{"compound": "NdGa2 (0001) on top of AlSb (111)B, fit 3", "method": "r2SCAN+rVV10", "shortest interatomic distance across the interface [Å]": 3.17, "dipole-induced potential shift at the interface [eV]": -1.98}